[optB88-vdW//r²SCAN+rVV10] SiOCH model surface of methylated a-SiO2 (2.8 Si-CH3/nm², 1.4 OH/nm²), reaction C2H3O2* + NH3 → AcOH + NH2* at a full inhibitor layer of acetic acid (bound by AcOH + OH* → C2H3O2* + H2O; 0.7 per nm²), 1.45 nm² periodic slab model (remark: r2SCAN+rVV10 missed its lab check on layers' densities and losses; one patch of a glass that a learned potential made; the slab may have a lower form): activation energy Ea referenced to the adsorbed state = 0.65 eV, apparent barrier (transition state vs. separated reactants) = 0.26 eV, ΔE, separated reactants → adsorbed products = -0.18 eV, reaction energy to the fully separated products, referenced to the separated reactants = 0.44 eV, byproduct desorption energy, E_des = 0.63 eV